Calculated properties

[PBEsol ΔSCF on r2SCAN+rVV10 geometries] 2×1-reconstructed Si(100) slab with both atoms of every dimer singly H-terminated, surface Si atom (bonded to 3 Si, and to Si of the adsorbate; level with the adsorbate-free surface's top heavy atom) beside the adsorbed product of the step Si-H* + SiCl4 → Si-SiCl3* + HCl, adsorbate coverage of 0.85 per nm² (remark: its lab check passed, but had no case like this; the product may have lower forms): Si 2p3/2 BE (vs. E_vac of the adsorbate-free surface, one-point calibration to experiment) = 104.19 eV, Si 2p3/2 core-level shift with respect to the substrate line = 0.20 eV